Simulation summary

[hybrid DFT (HSE06)] S₄SeZn₅ (I4̄m2): calculated energy gap = 2.96 eV
[DFT (r2SCAN)] BaMg₂Sb₂ (P3̄m1): calculated energy gap = 1.20 eV
[hybrid DFT (HSE06)] Mo₂NbO₆ (P4₂/mnm): calculated energy gap = 0.67 eV
[r2SCAN+U+rVV10] CdI₆Mn₂ (P3̄1m): calculated energy gap = 2.57 eV